Simulation summary

DFT-PBE predicts that TaReB3 [Cmcm] has a net magnetic moment of 0.0 μB per atom. DFT-PBEsol gives Ac3 Ge4 Pt4 [C2/m] a net magnetic moment of 0.0 μB per atom. DFT-r2SCAN predicts that Na2TlIn [F-43m] has a net magnetic moment of 0.0 μB per atom. r2SCAN+rVV10 predicts that Al1 As2 K2 Na1 [Ibam] has a net magnetic moment of 0.0 μB per atom.